Simulation summary

compound	space group	method	remark	net moment [μB per atom]	expt.
Y2Co3Al9	Cmcm	DFT (r2SCAN)	-	0.00	-
Cr8O21	P-1	DFT (r2SCAN)	-	0.00	-
Li2Au6Ga	P42/mnm	DFT (r2SCAN)	-	0.00	-
IrO2	Pa-3	DFT (r2SCAN)	-	0.21	-
LiPdBi2	P-3m1	DFT (r2SCAN)	-	0.00	-
NaYP4O12	C2/c	r²SCAN+rVV10	-	0.00	-
Y6In2C	Fm-3m	DFT (r2SCAN)	the magnetic order is undecided	0.11	-
Mg3MoO6	R3	hybrid DFT (HSE06)	-	0.00	-
Zn4TeSe3	R3m	r²SCAN+rVV10	-	0.00	-
Sn4SbTe3	I4/mmm	r²SCAN+rVV10	-	0.00	-
silver subfluoride (Ag2F)	-	r²SCAN+D4	-	0.00	-
Ag2S3	C2/c	hybrid DFT (HSE06)	-	0.00	-
AcGe2	I41/amd	DFT (r2SCAN)	-	0.00	-
MgHfO3	R3c	hybrid DFT (HSE06)	-	0.00	-
InGaBi2	P-4m2	r²SCAN+rVV10	-	0.00	-
Sc5S7	C2/m	r²SCAN+rVV10	-	0.00	-
Hf2ReZn	Fm-3m	DFT (r2SCAN)	-	0.00	-
Sc3AsTe2	R-3m	vdW-DF3-opt2	-	0.00	-
PdSeS	P212121	HSE06+D3	-	0.00	-
HfSnO3	R-3	HSE06+D3	-	0.00	-
Ca2Co4Ge3P	P4mm	DFT-PBEsol	the magnetic order is undecided	0.04	-
Zn3Al2SeS5	R3	hybrid DFT (HSE06)	-	0.00	-
Sr3Cu4	Cmcm	DFT (r2SCAN)	-	0.00	-
BiInTe	P-3m1	r²SCANh	-	0.00	-
Mg2GeSiN4	Pmn21	DFT (r2SCAN)	-	0.00	-
GeSi2O6	C2	hybrid DFT (HSE06)	-	0.00	-
cubic double perovskite Sr2FeMoO6	-	DFT (r2SCAN)	-	0.40	Sr2FeMoO6 (double perovskite, I4/m): saturation moment per atom = 0.3 μB (approximate, low temperature)
τ-Nb2Co21B6	-	revTPSS	-	0.68	-
Mg5Ru	C2/m	DFT (r2SCAN)	-	0.00	-
ScMg8	Cmcm	DFT (r2SCAN)	-	0.00	-
FeCo	Fd-3m	DFT (r2SCAN)	-	2.34	FeCo (CuZn type, Pm-3m): saturation moment per atom = 2.35 μB (0 K, ordered state)
SrAgSF	P4/nmm	hybrid DFT (HSE06)	-	0.00	-